DFT results

| Crystal | Symmetry | Case | Functional | Magnetic moment [μB per atom] |
|---|---|---|---|---|
| tetragonal Fe₇Sn | I4/mmm | - | HSE06 hybrid DFT | 2.5 |
| TiMn2Te6 | C2/m | +4.5% shear strain between [010] and [001] | rev-vdW-DF2 | 0.5 |
| FeBi2O6 | Pnnm | - | HSE06 hybrid DFT | 0.3 |
| orthorhombic VSTe | I2₁2₁2₁ | - | DFT-LDA | 0.3 |